We ran vdW-DF-cx on rhombohedral Ga2Ge3Te6 (space group R3m) ((0001) biaxial strain, ε = +2%) and found that its calculated bandgap is 0.00 eV.
We ran r2SCAN on monoclinic ordered W0.25Mo0.75N (space group P2/m) ([010] axis strained uniaxially by +1%) and found that its calculated bandgap is 0.00 eV.